Simulation summary

Crystal & Space group & Method & Remark & Formation energy [eV/atom] \\
\hline
monoclinic In6AgNi2Pd & #6 & SevenNet-0 (machine-learned potential) & - & -0.18 \\
orthorhombic RuPdCo6 & #25 & PET-OMat-S (machine-learned potential) & - & 0.12 \\
Sc2Ti2CrAl3 & I-4m2 & HSE06 & - & -0.20 \\
tetragonal SnIn4Sb2Se & #121 & SCAN & doubtful: it includes the strain energy of another functional's geometry & -0.23 \\
Ru3PtGa4 & R-3m & RPA@r2SCAN & - & -0.47 \\
monoclinic Ni2Pt3Mn2 & #8 & MACE-MPA-0 (machine-learned potential) & - & -0.17 \\
cubic Pb3SiO & #221 & MACE-MPA-0 (machine-learned potential) & - & -0.12 \\
AgBiTe & C2/c & LDA & doubtful: it relaxed to a cell whose proportions differ from the given one's by over 8% & 0.04 \\